DFT results

Calculations on a Zn atom (neighbours O at 1.91, 1.99, 2.09 and 2.26 Å; H at 1.81 Å; nearest metal Zn at 2.81 Å; 1.81 Å from the defect) at an O vacancy holding one H (charge +1; as H on metal; the missing O was bonded to 2 In, 1 Ga and 1 Zn; nearest metals In at 2.1 Å, Zn at 2.2 Å, Ga at 2.2 Å, In at 2.8 Å and Ga at 3.3 Å) in a-InGaZnO₄ (cooling rate 3 K/ps) with HSE06 ΔSCF on r²SCAN geometries (remark: not checked against measurements; a learned potential made the glass; includes a lasting rearrangement of the glass; without the cell's charged background, about 0.2 eV higher per unit of positive charge) yield a ΔE_B(Zn 2p) with respect to the pristine-film Zn average of -0.06 eV.